Computed values

## cesium molybdenum chloride (Cs3Mo2Cl9) [P63/mmc], (10-10)-oriented surface
r²SCAN+U+rVV10 results
ionisation energy: 6.05 eV